ordered BiOI₀.₅Cl₀.₅ (P4mm, tetragonal) by r2SCAN+rVV10 → formation energy per atom -1.29 eV atom⁻¹
Al8 Bi2 K1 Sb7 Sn1 (R3m, rhombohedral) by DFT (r2SCAN) → formation energy per atom -0.23 eV atom⁻¹
MoO₃ (molybdenum trioxide) (I23, cubic) by r2SCAN+U → formation energy per atom -1.90 eV atom⁻¹ [expt.: MoO3 (molybdite, Pnma): formation enthalpy -745.2 kJ/mol, or -1.931 eV/atom (298 K)]
H1 Sc1 Se1 (P-6m2, hexagonal) by DFT (r2SCAN) → formation energy per atom -1.41 eV atom⁻¹
O3 Si1 V1 (R-3, rhombohedral) by r2SCAN+U → formation energy per atom -2.65 eV atom⁻¹
N2 Nb1 Y1 (R3m, rhombohedral) by DFT (r2SCAN) → formation energy per atom -1.51 eV atom⁻¹
Pd3Pt5Se8 (Pm) by hybrid DFT (HSE06) → formation energy per atom -0.49 eV atom⁻¹
Zr2B2N (R-3m) by DFT (r2SCAN) → formation energy per atom -1.37 eV atom⁻¹
BaAu2O2 (I41/amd) by DFT (r2SCAN) → formation energy per atom -1.27 eV atom⁻¹
Lu2TlC (R-3m) by DFT (r2SCAN) → formation energy per atom -0.57 eV atom⁻¹
Co2 Se1 Sn1 Ti2 (P-4m2, tetragonal) by DFT (r2SCAN) → formation energy per atom -0.56 eV atom⁻¹
Ga4 O1 Se5 (P1, triclinic) by DFT (r2SCAN) → formation energy per atom -0.86 eV atom⁻¹
Al1 Rh1 Si6 (R-3, rhombohedral) by DFT (r2SCAN) → formation energy per atom -0.15 eV atom⁻¹
Cu1 Ni4 O5 (Cmcm, orthorhombic) by r2SCAN+U → formation energy per atom -1.13 eV atom⁻¹
Pd1 Pt1 Si1 (P-62m, hexagonal) by DFT (r2SCAN) → formation energy per atom -0.73 eV atom⁻¹
Mn1 Sb7 (R-3m, rhombohedral) by DFT (r2SCAN) → formation energy per atom 0.06 eV atom⁻¹